Computed values

Ag substituting for Ta (site 1 of 2) in 4Hc-TaSe2 (P63mc) (1 in 12) was studied in rVV10, where its substitution energy equals 3.15 eV. V2MoSi (P42/mmc) was studied in rev-vdW-DF2 (remark: doubtful: it includes the strain energy of another functional's geometry), where its formation energy equals -0.45 eV atom⁻¹. Within r2SCAN, a Re-on-Sc substitution in orthorhombic perovskite YScO3 (substitution level 1/8) is found to have a substitution energy of 7.65 eV. A Zn-on-Cu substitution in NaCuMnSe2 (Cm, monoclinic) (substitution level 1/6) was studied in revM06 (remark: doubtful), where its total magnetic moment per cell equals 0.000 μ_B and its highest spin moment of any atom equals 4.468 μ_B. a (110)-oriented Ag2SiAs2 surface (I-42d, tetragonal) (t_film = 14.4 Å) was studied in LDA, where its electron affinity χ equals 4.28 eV. a (10-10)-oriented KAg2 surface (P6_3/mmc, hexagonal) (t_film = 9.9 Å) was studied in r2SCAN+D3(BJ)-ATM (remark: doubtful: it includes the strain energy of another functional's geometry), where its γ_surf equals 0.46 J m⁻². Within r2SCAN, an I-on-Br substitution in CsBrF6 (R-3m, rhombohedral) (substitution level 1/4) is found to have a unit-cell parameter a of 5.757 Å, a cell parameter along the c axis of 15.70 Å, an average bond length at the dopant site (6 nearest neighbors) of 1.991 Å and a change in average atomic volume of 1.930 %. Within PET-OMat-S (machine-learned potential), HfPdAu2 (Pmmn) is found to have a bulk modulus B0 of 150 GPa. a (11-20)-oriented YZrCu2Ga2 surface (P-6m2, hexagonal) (t_film = 4.2 Å) was studied in vdW-DF2 (remark: doubtful: it includes the strain energy of another functional's geometry), where its γ_surf equals 1.16 J m⁻². A (11-20) thin film of PdSe (about 11 Å thick, with tellurium in place of the outermost selenium) was studied in mBEEF, where its vacuum work function equals 4.98 eV. Within PET-OMAD-S (machine-learned potential), Ti2MoWAg6Al6 (Fmmm, orthorhombic) is found to have a G_VRH of 35.56 GPa, an E_Hill of 97.65 GPa, a highest zone-center phonon frequency of the computed cell of 331.3 1/cm, a mixing energy relative to TiMoAg3Al3 and TiWAg3Al3 in the Pmmm structure of -0.458 meV/atom, a ν (Hill average) of 0.373 and a polycrystalline longitudinal sound velocity of 4.773 km s⁻¹. Within r2SCAN, a Sn-on-Si substitution in Y2Pd5Si2 (P4/mmm, tetragonal) (substitution level 1/8) is found to have a unit-cell parameter a of 4.170 Å, a cell parameter along the c axis of 9.004 Å, an average bond length at the dopant site (5 nearest neighbors) of 2.582 Å and a change in average atomic volume of 2.037 %.